{"formula": "GeSi5", "sg": "P3m1", "case": "+2.25% (0001) biaxial strain, out-of-plane dimension fixed", "xc": "PBEsol", "energy relative to the unstrained cell [meV/atom]": 13.89, "mean in-plane stress, positive in tension [GPa]": 4.647}